DFT results

compound & symmetry & case & theory & remark & result \\
\hline
In3Rh2 & P-3m1, #164 & -2.4% strain along the [0001] axis, no transverse cell relaxation & HISS & - & DOS within ~0.2 eV of E_F 0.494 states/eV per atom; E_strain 8.910 meV/atom; stress along the uniaxial loading direction (positive for tension) -6.462 GPa \\
GaRu3NbTi & Amm2, #38 & [001] axis strained uniaxially by +1.5% & HSE06 & - & DOS within ~0.2 eV of E_F 0.105 states/eV per atom; E_strain 3.197 meV/atom; stress along the uniaxial loading direction (positive for tension) 4.733 GPa \\
Al4SrBa & Imm2, #44 & - & LDA & - & DOS within ~0.2 eV of E_F 0.196 states/eV per atom \\
MnP-type NiSi & Pnma & - & HSE03 & doubtful & DOS within ~0.2 eV of E_F 0.219 states/eV per atom \\
PtRu2Y3 & P4/mmm, #123 & - & r2SCAN+rVV10 & - & DOS within ~0.2 eV of E_F 0.367 states/eV per atom \\
PtCa2SrBa & P4/mmm, #123 & - & PBEsol & - & DOS within ~0.2 eV of E_F 0.740 states/eV per atom; G_H 13.84 GPa; VRH Young's modulus 35.44 GPa; elastic constant C11 52.85 GPa; elastic constant C12 15.02 GPa; elastic constant C13 12.49 GPa \\
WVO2 & R-3m, #166 & - & HSE06 & - & DOS within ~0.2 eV of E_F 0.392 states/eV per atom; average v_F 4.787 10⁵ m/s \\
GaNi2Y2 & Immm, #71 & - & LDA+U+SOC & - & DOS within ~0.2 eV of E_F 0.718 states/eV per atom \\
WNbTaSi6 & P2, #3 & - & BEEF-vdW & - & DOS within ~0.2 eV of E_F 0.297 states/eV per atom \\
ZnPtV6 & Pm-3, #200 & - & WC & - & DOS within ~0.2 eV of E_F 1.364 states/eV per atom \\
ikunolite (Bi4S3) & - & - & r²SCAN & - & DOS within ~0.2 eV of E_F 0.149 states/eV per atom \\
Zn2N & Pnnm & - & r²SCAN & - & DOS within ~0.2 eV of E_F 0.346 states/eV per atom \\